{"formula": "amorphous SiO2 with a surface OH density of 4.1 nm⁻²", "case": "C atom (in a molecule with no bond to the surface; bonded to 3 H and Si; one of 3 alike) of intact adsorbed SiMe3(NEt2), adsorbed at a surface density of 0.69 × 10¹⁴ per cm²", "xc": "HSE06 ΔSCF on r2SCAN+rVV10 geometries", "remark": "its lab check passed, but had no case like this; one small patch, and a learned potential made the glass; the surface is metastable, as it has a lower form; at best metastable, as a reacted form is lower", "carbon 1s ionisation energy referred to the adsorbate-free surface's vacuum level after calibration against a single measured line [eV]": 289.59}